DFT results

Calculations on the (010) facet of KCaBrI2 (space group P21/m, monoclinic) (film 9.2 angstroms in thickness) with HISS+SOC yield a computed band gap Eg of 4.94 eV.
Calculations on Mg5Ni3O8 (space group R-3m, rhombohedral) with r²SCAN yield a lattice parameter a of 5.929 Å and a c lattice constant of 14.43 Å.
Calculations on the (100) surface of Ru2O5 (space group C2/m) (7.7 Å film) with LDA yield a work function of 5.83 eV.
With r²SCAN, we obtain for HfIrCoIn (space group Imm2, orthorhombic) a density of electronic states g(E) within roughly 0.4 eV on either side of the Fermi level of 0.320 states/eV per atom, a spin polarization near the Fermi level of 58.31 %, a Hill shear modulus of 77.54 GPa, a Hill-averaged Young's modulus of 203.5 GPa, a largest local spin magnetic moment μ_spin of 1.380 μB and a νH of 0.312.
With optB88-vdW, we obtain for Hf on the Zr site (HfZr) (3-fold site) in Zr3C2Sn MAX phase (1 out of 18) a density of electronic states g(E) within roughly 0.4 eV on either side of the Fermi level of 0.275 states/eV per atom.
With MACE-MPA-0 (machine-learned potential), we obtain for La2YRhPd2Sn3 (space group Amm2, orthorhombic) a volume per atom of 23.5 A^3/atom.
With r²SCAN, we obtain for a neutral vacancy on the In sublattice (VIn) (site 2 of 2) in ordered In0.6Ga0.4P (space group C2, monoclinic) (calculated in a cell of 30 atoms) an average nearest-neighbor outward relaxation at the defect site of -0.080 Å and a maximum host-atom displacement of 0.203 Å.
Calculations on the (11-20) facet of Mo4C3 (space group R3m, rhombohedral) (film 6.0 angstroms in thickness) with HSE06 (remark: doubtful: it includes the strain energy of another functional's geometry) yield a surface energy γ of 2.68 J m-2.
With r2SCAN+SOC, we obtain for the (110) facet of Y5AgIn4 (space group P4/mmm, tetragonal) (film 10.0 angstroms in thickness) a work function of 3.49 eV.
With LDA, we obtain for the (11-20) facet of CaYS2 (space group P63/mmc, hexagonal) (film 5.8 angstroms in thickness) a density of electronic states g(E) within roughly 0.2 eV on either side of the Fermi level of 0.624 states/eV per atom.
With HSE12, we obtain for a film, in (10-10) orientation, of YbZnPb (thickness ~8 Å, Li replacing the outermost Zn atoms) a work function of 3.76 eV.
With SOGGA, we obtain for YbGa2Al2 (space group I4/mmm, tetragonal) a density of electronic states g(E) within roughly 0.4 eV on either side of the Fermi level of 0.326 states/eV per atom.